r²SCAN+U+rVV10 gives FeRuBr6 (space group Cm) a V/N of 27.5 A^3/atom. r²SCAN predicts that SrAgW2O8 (space group P-1) has a V/N of 14.0 A^3/atom. r²SCAN+rVV10 gives La6Sb3P2Te (space group C2/m) a V/N of 32.1 A^3/atom. r²SCAN gives La4Au3Ge (space group Pmm2) a V/N of 27.8 A^3/atom. r²SCAN predicts that ZrAl2Si (space group Cmcm) has a V/N of 16.6 A^3/atom. r²SCAN+rVV10 gives Rb3TlI4 (space group I4/mmm) a V/N of 46.9 A^3/atom. r²SCAN+rVV10 gives Sr4AuBi2 (space group R-3m) a V/N of 35.6 A^3/atom. r²SCAN gives LaYMg (space group I4mm) a V/N of 31.9 A^3/atom. r²SCAN+U+rVV10 gives Mg2CrBr6 (space group C2/m) a V/N of 26.5 A^3/atom. r²SCAN gives CaNiIn5 (space group P4/mmm) a V/N of 22.7 A^3/atom. r²SCAN+U gives Cs3Zn2CoF9 (space group R-3m) a V/N of 16.5 A^3/atom. r²SCAN gives Sc6MnPt5 (space group Immm) a V/N of 18.0 A^3/atom.